First-principles data

3C-SiC [F-43m] by PBEsol, with HSE06's band energies → holes' density-of-states mass on HSE06's bands 2.82 mₑ, weighted electron mobility, the mobility times the density-of-states mass to the power 3/2 1300 cm²/(V s)